| Crystal | Case | Theory | Remark | Result |
|---|---|---|---|---|
| the reactant complex of the gas-phase ligand exchange Ru(EtCp)2 + AlCl3 → Ru(EtCp)Cl + Al(EtCp)Cl2 | singlet | ωB97X-D3(BJ) | - | distance between the Ru and C atoms whose bond is broken in the reaction 2.14 Å; MBO of the Ru–C bond that breaks in the reaction 2.24; distance between the Al and Cl atoms whose bond is broken in the reaction 2.10 Å; MBO of the Al–Cl bond that breaks in the reaction 1.17; d(Ru–Cl) for the bond formed by the reaction 5.03 Å; Mayer bond order for the ruthenium–chlorine bond established in the course of the reaction 0.00 |
| amorphous InGaZnO4 | In atom (neighbours O at 2.10, 2.13, 2.17, 2.20 and 2.28 Å; nearest metal Zn at 3.08 Å; 5.01 Å from the defect) at an O vacancy (charge +1; the missing O was bonded to 2 In and 1 Ga; nearest metals In at 1.7 Å, Ga at 1.9 Å, In at 2.3 Å, Ga at 3.7 Å and Ga at 3.7 Å) | r²SCAN | a learned potential made the glass; this form is never the stable one in HSE06 | atomic s spin population ρ_s in the PAW sphere 0.002 electrons; α minus β p-electron population in the atom's PAW sphere 0.001 electrons; d-orbital spin population in the atom's PAW sphere 0.001 electrons |
| parallel-plate capacitor of wurtzite-type AlN(0001) with both Rh(110) plates grounded | 8 cation layers thick, fcc Rh strained to match the film, abrupt interfaces, single domain | PBEsol on r2SCAN+rVV10 geometries | the same calculation in HSE06 missed its lab check | electron barrier Φ_e at the interface with negative bound polarization charge 3.04 eV; n-type Schottky barrier with polarisation pointing towards the interface 2.10 eV; hole barrier Φ_h at the interface with negative bound polarization charge 1.15 eV; hole barrier Φ_h at the interface with positive bound polarization charge 2.09 eV |
| H-terminated Si0.5Ge0.5(100)-(2×1) with one H per dimer atom | etch step (*GeH)(*Si)2SiH + HF(g) → (*GeH)(*Si)SiHF + *SiH (HF breaking the Si-Si back bond), central Si, starting bonds to H/Si/Si/Ge = 1.49/2.35/2.36/2.46 Å, dissociation of the 2.36 Å bond, 1.22 nm² per cell | rev-vdW-DF2//r2SCAN+rVV10 | r2SCAN+rVV10 missed its lab check on barriers; one random arrangement of the alloy | activation energy from the adsorbed state 1.48 eV; relative TS energy (separated reactants = 0) 1.26 eV; reverse activation energy 1.79 eV |
| cluster of 5 Al atoms on Cu(100) | no reaction with the surface | RPBE | the same calculation in r2SCAN+rVV10 missed its lab check; a larger cell may hold a lower, longer shape | energy of the heaped or upright form less the flat-lying form 0.07 eV |
| the gas-phase dissociative ionization e⁻ + Rh(EtCp)(cod) → Rh(cod)⁺ + EtCp + 2 e⁻ | cod: 1,5-cyclooctadiene | PBE0-D3(BJ)//ωB97X-D3(BJ) | not checked against measurements | thermochemical threshold at 0 K 9.79 eV |
| the gas-phase dissociative electron attachment e⁻ + CoCl(CO)2 → Co(CO)2⁻ + Cl | - | PBE0-D3(BJ)//ωB97X-D3(BJ) | not checked against measurements; a ground state's spin is unsure | thermochemical threshold at 0 K 3.04 eV |
| the aqueous cleavage of the Si-Si bond of Si(OH)3-SiH3 (a cluster model of silicon) by OH⁻ | no further explicit waters, etchant at 1 mol/L, associative path | LC-ωPBE-D3(BJ)/SMD//B3LYP-D4 | this method missed its lab check; with so few waters the separated reactants lie too high, so the etchant seems too reactive | ΔG‡ at 25 °C (maximum rise in G from the reactants or any prior minimum) 56.2 kJ/mol; decadic logarithm of the Eyring–Polanyi rate per bond in s⁻¹ at 25 °C with etchant at 1 mol dm⁻³ 2.9 |
| non-crystalline Ga-Zn oxide of metal composition Ga:Zn = 1:5 | Zn atom (bonded to 4 O at 1.94 to 2.08 Å), quenched sample no. 2, free of defects | LAK on r2SCAN geometries | such values missed their lab check; a learned potential made the glass | C_Q (e²qQ/h) of ⁶⁷Zn 23.2 MHz |
| gas-phase electron–TaCl4Br collision process yielding the TaCl4⁺ fragment ion, a neutral Br atom and 2 free electrons | - | ωB97M-V//ωB97X-D3(BJ) | not checked against measurements | thermochemical threshold at 0 K 10.00 eV |
| O vacancy in the interfacial region of orthorhombic HfO2(100) on amorphous SiO2 | 0.7 Å into the orthorhombic HfO2 from interface 1, total charge 0, reaction: among the atoms of the O vacancy + H2, a step that breaks O-Si and forms Hf-O and Hf-H | r²SCAN | one path at one site in one model; a more direct path may be much lower; a doubtful saddle; no saddle lies above both ends; not checked against measurements | reverse activation energy 1.21 eV |
| the reaction COH* → OH* + C* on Si/Ti-terminated Ti5Si3(0001) | - | r2SCAN+rVV10//rev-vdW-DF2 | not checked against measurements; run without spin, with rev-vdW-DF2's change with spin added; the program warned about an electronic state | reaction energy with each species adsorbed separately -2.50 eV |